(110) surface of germanium with every outermost atom terminated by a single hydrogen atom, etch step (*Ge)(*GeH)2GeH + HF(g) + NH3(g) → (*Ge)(*GeH)2GeF + H2(g) + NH3(g) (HF replacing H, with NH3 as the proton's relay), 1.36 nm² cell; r2SCAN+rVV10; Ge-F distance at the transition state (a bond that the reaction forms) 1.87 Å; N-H distance at the transition state (a bond that the reaction forms) 1.02 Å; H-H distance at the transition state (a bond that the reaction forms) 0.98 Å; scissile F–H bond length in the transition structure 1.95 Å; scissile N–H bond length in the transition structure 1.33 Å; scissile Ge–H bond length in the transition structure 1.84 Å
Si0.5Ge0.5(100)-(2×1) with one F per dimer atom, etch step (*Ge)2(*SiF)GeF + HF(g) → (*Ge)(*SiF)GeF2 + *GeH (HF breaking the Ge-Ge back bond), 1.22 nm² cell; r2SCAN+rVV10 (remark: one random arrangement of the alloy); r(Ge-F) at the TS, bond formed 1.96 Å; r(Ge-H) at the TS, bond formed 1.91 Å; F-H separation at the saddle point (bond broken in the reaction) 1.10 Å; Ge···Ge separation in the transition state, a bond that is broken 3.09 Å; ν_imag of the transition state (lower bound) 451 cm-1